{"formula": "clean Ru(0001)", "case": "reaction AlEt3 → AlEt2* + Et* (AlEt3 = triethylaluminium), in-plane cell area 1.01 nm²", "xc": "optB88-vdW//r2SCAN+rVV10", "remark": "not checked against measurements; other bonds change too", "adsorbed-product state energy with respect to the isolated reactants (with annealing of the surface) [eV]": -2.54}